Calculated properties

Within HSE06, La2CdO2 (I4/mmm) is found to have a bulk modulus K of 55 GPa.
Within PET-OMat-S (machine-learned potential), KNaLiP (R3m) is found to have a bulk modulus K of 17 GPa.
CsCdBi (P4/nmm) was studied in PET-MAD-S 1.6 (machine-learned potential), where its bulk modulus K equals 16 GPa.
Within PBEsol, LaSc2NSe2 (P-3m1) is found to have a bulk modulus K of 106 GPa.
CaTiV2O8 (I-4m2) was studied in PET-MAD-S 1.6 (machine-learned potential), where its bulk modulus K equals 141 GPa.
Within PBEsol, ZrNbMoIr (F-43m) is found to have a bulk modulus K of 227 GPa.
Zr4CuAg (P4/mmm) was studied in PBEsol, where its bulk modulus K equals 115 GPa.
Al2NP (R3m) was studied in LDA, where its bulk modulus K equals 117 GPa.
IrAsTe (Pmn21) was studied in r²SCAN, where its bulk modulus K equals 145 GPa.
In4NAs2Bi (R3m) was studied in PET-OMAD-S (machine-learned potential), where its bulk modulus K equals 53 GPa.
CsKNa2Te2 (P-3m1) was studied in PBEsol, where its bulk modulus K equals 16 GPa.
BaCuAgO2 (C2/c) was studied in PBEsol, where its bulk modulus K equals 71 GPa.
Within PBEsol, LuGaO3 (R32) is found to have a bulk modulus K of 183 GPa.
Within PBEsol+D3(BJ), dicesium pentafluoroaluminate (P4/mmm) is found to have a bulk modulus K of 35 GPa.
Within PBEsol, TiPdAl (P63/mmc) is found to have a bulk modulus K of 151 GPa.
Within PBEsol, Eu2PdPtGe6 (Amm2) is found to have a bulk modulus K of 93 GPa.
TaNb6Zn (Pm-3) was studied in HSE06, where its bulk modulus K equals 179 GPa.
HfNbSe4 (P2/m) was studied in rVV10, where its bulk modulus K equals 40 GPa.
ZrRh2Ga (I4/mmm) was studied in PBEsol, where its bulk modulus K equals 201 GPa.
Within PBEsol, Sn4GeSi3 (Pmm2) is found to have a bulk modulus K of 57 GPa.
NaCa2SbO (P4/mmm) was studied in PET-OMAD-S+D3(BJ) (machine-learned potential), where its bulk modulus K equals 60 GPa.
K2HgGeSe4 (I-42m) was studied in PBEsol, where its bulk modulus K equals 23 GPa.
Within WC, ScPdP (F-43m) is found to have a bulk modulus K of 130 GPa.
Within Stillinger-Weber (force field), Cd2Hg2SeTe3 (R3m) is found to have a bulk modulus K of 45 GPa.
Within PBEsol, CdAl4As4S (R3m) is found to have a bulk modulus K of 70 GPa.
Within PBEsol, Mg2Cd2Hg2TeS5 (C2) is found to have a bulk modulus K of 55 GPa.
HfNb2C2 (Immm) was studied in PBEsol, where its bulk modulus K equals 217 GPa.
SrSF (C2/m) was studied in LDA, where its bulk modulus K equals 61 GPa.
MgBeZn2Te4 (P3m1) was studied in SevenNet-0 (machine-learned potential), where its bulk modulus K equals 45 GPa.
InGa4P5 (R3m) was studied in PBEsol, where its bulk modulus K equals 80 GPa.
Within PBEsol, NiGe2 (Pnnm) is found to have a bulk modulus K of 123 GPa.
rubidium cyanamide (C2/m) was studied in PET-OMat-S (machine-learned potential), where its bulk modulus K equals 24 GPa.